With r2SCAN, we obtain for SnF3 (P42/mcm) a Sn 5s PDOS per atom integrated over occupied states of 1.2, a VBM-referenced center of mass of the occupied Sn 5s partial DOS of -4.00 eV, a Sn 5p PDOS per atom integrated over occupied states of 0.6, a VBM-referenced center of mass of the occupied Sn 5p partial DOS of -5.02 eV, a F 2p PDOS per atom integrated over occupied states of 5.6 and a VBM-referenced center of mass of the occupied F 2p partial DOS of -3.81 eV.
Calculations on TlCaBiO4 (Imma) with r2SCAN yield a Bi 6p PDOS per atom integrated over occupied states of 1.3, a VBM-referenced center of mass of the occupied Bi 6p partial DOS of -4.07 eV, an O 2p PDOS per atom integrated over occupied states of 5.1 and a VBM-referenced center of mass of the occupied O 2p partial DOS of -2.79 eV.
Calculations on monoclinic UTiBr₆ (uranium titanium bromide) (C2/m, no. 12) with r2SCAN+U+rVV10 yield a U 6d PDOS per atom integrated over occupied states of 2.1, a U 5f PDOS per atom integrated over occupied states of 2.9, a VBM-referenced center of mass of the occupied U 5f partial DOS of -0.89 eV, a Ti 3d PDOS per atom integrated over occupied states of 2.6, a VBM-referenced center of mass of the occupied Ti 3d partial DOS of -1.58 eV and a Br 4p PDOS per atom integrated over occupied states of 5.3.
With r2SCAN, we obtain for Sc4Ni2Pt (R-3m) a Sc 3d PDOS per atom integrated over occupied states of 1.9, a centroid of the occupied Sc 3d PDOS (E_F = 0) of -2.07 eV, a Ni 3d PDOS per atom integrated over occupied states of 8.9, a centroid of the occupied Ni 3d PDOS (E_F = 0) of -2.18 eV, a Pt 5d PDOS per atom integrated over occupied states of 8.9 and a centroid of the occupied Pt 5d PDOS (E_F = 0) of -4.22 eV.